First-principles data

K3BBi2 (C2/c, #15) / WC / hole mass (harmonic mean over directions): 0.565 m_e
Pt2SbN3 (P2_1, #4), using the Pt2AsN3 cell parameters / DFT-r2SCAN / computed smallest direct gap: 0.520 eV
K2NbBr4I2 (I4/mmm) / PET-OMat-S (machine-learned potential) / lowest optical phonon at the zone centre (negative if imaginary): -38.95 cm⁻¹
molybdenum platinum selenide (MoPt2Se6) (C2/m, #12) / r2SCAN+rVV10 / density of states within about 0.2 eV of the Fermi level: 0.286 states/eV per atom / spin polarisation near the Fermi level: 73.94 % / largest spin moment on one atom: 1.896 μB
intermetallic SrMgPt4Sn2 (R-3m, #166), under uniaxial strain of +1% in the [0001] direction / DFT-r2SCAN / mean transverse strain: -0.180 %
intermetallic La2Cu2Au3 (C2/m, #12), pressurized to 3 GPa / DFT (LDA) / computed band gap: 0.00 eV
C6H16I2N2Pd (C2/c, #15), pressurized to 2 GPa / r2SCAN+rVV10 / longest distance from Pd to its first shell of neighbours: 2.117 Å / change in volume: -9.955 %
Tl2VSCl5 (I4mm, #107) / PET-MAD-S 1.6 (machine-learned potential) / elastic constant C44: 14.69 GPa / Poisson's ratio (Hill average): 0.258 / longitudinal speed of sound in a polycrystal: 2.809 km/s / transverse speed of sound in a polycrystal: 1.605 km/s / elastic Debye temperature: 180.6 K